Computed values

At the PBEsol level, Lu₃SbO₃ (C2/m) (in the unit cell of Gd₃SbO₃) shows a mean NN distance of 2.357 Å and an average distance from the Lu site to its first coordination shell of 2.260 Å.

At the HSE06 level, RhIrRu₄Si₂ (P-4m2) shows a formation energy per atom of -0.09 eV per atom.

According to SCAN+rVV10, Al₃In₂BN₆ (R3) has a calculated energy gap of 1.87 eV.

At the PBEsol level, CuK₄RbAs₂ (R-3m) (in the unit cell of RbK₄CuSb₂) shows an incompressibility of 8 GPa.

According to PBEsol, D019 GaFe₃ (remark: doubtful) has a N(E) within ~0.2 eV of EF of 0.759 states/eV per atom and a spin polarisation of the electronic states near the Fermi level of 8.77 %.

According to SevenNet-0 (machine-learned potential), CrRuTlO₆ (P-31c) has a volume of 12.3 Å³ per atom.

At the r2SCAN level, ZnAgCr₄O₈ (F-43m) (remark: doubtful: two programs disagree under PBEsol) shows a maximum local spin moment of 2.465 Bohr magnetons.

At the SevenNet-0 (machine-learned potential) level, ZnPt₆Mn (P4/mmm) shows a formation energy per atom of -0.32 eV per atom.